Computed values

Compound  Space group  measured  Method  Calculated VBM–CBM gap [eV]
Ru$_{11}$HIO$_{47}$  P1, No. 1  -  DFT-HSE06  2.21
tetragonal beta-Bi$_2$O$_3$  -  band gap = 2.58 eV (β, indirect)  DFT-HSE06  2.54